DFT results

cadmium zinc selenide CdZn₂Se₃ [Cc]
functional: r2SCAN
E_form: -0.8 eV atom⁻¹